MACE-MPA-0 (machine-learned potential) gives the (001) surface of MoNi2 in I4/mmm (10.7-Å-thick slab) a surface energy of 2.38 J/m^2.